{"formula": "diffusion of the pair of substitutional S and a vacancy on Si sites along the coincidence interface of C54 TiSi2(001) with Si-terminated 3C-SiC(111)", "case": "surface cells 3:7, twist θ = 10.7°, ε(SiC) = 1.6% and 1%, a < b < c", "xc": "RPBE", "remark": "the same calculation in r2SCAN missed its lab check; an idealized interface", "segregation energy relative to the same defect in bulk TiSi2 (negative = favourable) [eV]": -2.27}
{"formula": "diffusion of the pair of substitutional S and a vacancy on Si sites along the (101) twin boundary in C54 TiSi2", "case": "a < b < c", "xc": "RPBE", "remark": "not checked against measurements", "segregation energy relative to the same defect in bulk TiSi2 (negative = favourable) [eV]": -1.17}